Simulation summary

Q: What does r2SCAN give for a barium-on-potassium substitution in FrKCl₂ [R-3m, rhombohedral] (on 1 of 7 sublattice sites)?
A: The unit-cell edge length a is 4.732 Å, the c-axis lattice parameter is 23.65 Å, the average nearest-neighbor distance at the 6-coordinate dopant site is 3.193 Å and the ΔV_atom/V_atom is 0.877 %.